{"compound": "In3N2As", "space_group": "Imm2", "method": "PBE+D4", "average DOS within approximately ±0.2 eV of the Fermi level [states/eV per atom]": 0.095}
{"compound": "Sn2CGe", "space_group": "P-4m2", "method": "DFT-r2SCAN", "average DOS within approximately ±0.2 eV of the Fermi level [states/eV per atom]": 0.094}
{"compound": "silver antimony selenide (AgSbSe2)", "space_group": "P4/mmm", "system": "+1.5% uniaxial deformation along [110]", "method": "r2SCAN+D4", "average DOS within approximately ±0.2 eV of the Fermi level [states/eV per atom]": 0.271, "average Fermi velocity [10⁵ m/s]": 4.055, "total energy per atom referenced to zero strain [meV/atom]": 1.639, "stress along the uniaxial loading direction (positive for tension) [GPa]": 1.475}
{"compound": "FePtNi6", "space_group": "Fm-3m", "system": "+2% biaxial strain parallel to (111)", "method": "DFT-PBEsol", "average DOS within approximately ±0.2 eV of the Fermi level [states/eV per atom]": 1.228, "spin polarisation of the electronic states near the Fermi level [%]": -70.68, "largest local magnetic moment (spin contribution) [μB]": 3.034}
{"compound": "W4MoCAs4", "space_group": "P3m1", "system": "-2.25% biaxial strain parallel to (11-20), zero out-of-plane strain", "method": "DFT-r2SCAN", "average DOS within approximately ±0.2 eV of the Fermi level [states/eV per atom]": 0.352, "total energy per atom referenced to zero strain [meV/atom]": 30.26, "mean in-plane stress (negative in compression) [GPa]": -15.18}
{"compound": "MnFePtNi", "space_group": "Pmmm", "method": "DFT-PBEsol", "average DOS within approximately ±0.2 eV of the Fermi level [states/eV per atom]": 1.095, "average Fermi velocity [10⁵ m/s]": 2.897, "spin polarisation of the electronic states near the Fermi level [%]": -38.55, "largest local magnetic moment (spin contribution) [μB]": 3.289}
{"compound": "HfTiNb2Si4", "space_group": "Pm", "system": "+0.75% biaxial strain parallel to (100)", "method": "DFT-PBEsol", "average DOS within approximately ±0.2 eV of the Fermi level [states/eV per atom]": 0.499, "total energy per atom referenced to zero strain [meV/atom]": 1.692, "mean in-plane stress (negative in compression) [GPa]": 2.529}
{"compound": "ThCu2Sn2", "space_group": "P4/nmm", "method": "optB88-vdW", "average DOS within approximately ±0.2 eV of the Fermi level [states/eV per atom]": 0.297}
{"compound": "PtNi3Al4", "space_group": "P4/mmm", "method": "DFT-r2SCAN", "average DOS within approximately ±0.2 eV of the Fermi level [states/eV per atom]": 0.396}
{"compound": "BiNbSe4", "space_group": "Cmmm", "method": "rSCAN", "remark": "doubtful", "average DOS within approximately ±0.2 eV of the Fermi level [states/eV per atom]": 0.220}
{"compound": "Cu3In4Sn", "space_group": "P4mm", "method": "PBE+D3", "remark": "doubtful", "average DOS within approximately ±0.2 eV of the Fermi level [states/eV per atom]": 0.432}
{"compound": "PdNi", "space_group": "R-3m", "system": "-1% uniaxial strain along [11-20]", "method": "DFT-PBE", "average DOS within approximately ±0.2 eV of the Fermi level [states/eV per atom]": 1.627, "average Fermi velocity [10⁵ m/s]": 2.802, "spin polarisation of the electronic states near the Fermi level [%]": -77.48, "largest local magnetic moment (spin contribution) [μB]": 0.801, "total energy per atom referenced to zero strain [meV/atom]": 0.856, "stress along the uniaxial loading direction (positive for tension) [GPa]": -1.993}